| compound | space group | case | functional | remark | initial-state shift in S 2p core-electron binding energy (ΔCEBE) from its perfect-crystal value, for a single atom 2.4 Å from the defect center [eV] | initial-state ΔEB(S 2p), defective minus perfect crystal, for a single atom 2.5 Å from the defect centre (lower signed value of 2 site types there) [eV] | S 2p BE shift vs. defect-free bulk in the initial-state approximation (single atom 2.5 Å from the defect centre, higher-valued of 2 environments at this distance) [eV] | initial-state shift in Mo 3d core-electron binding energy (ΔCEBE) from its perfect-crystal value, for a single atom 2.6 Å from the defect center [eV] | initial-state shift in Mo 3d core-electron binding energy (ΔCEBE) from its perfect-crystal value, for a single atom 2.8 Å from the defect center [eV] | initial-state ΔEB(S 2p), defective minus perfect crystal, for a single atom 3.3 Å from the defect centre (lower signed value of 2 site types there) [eV] |
|---|---|---|---|---|---|---|---|---|---|---|
| 2H-MoS2 | P63/mmc | Re replacing Mo complexed with Se replacing S (Re_Mo–Se_S), 2H polytype, at the measured lattice, charge -1 | r2SCAN meta-GGA | such values missed their lab check, which had only other elements | -0.35 | -0.36 | -0.21 | -0.30 | -0.68 | -0.39 |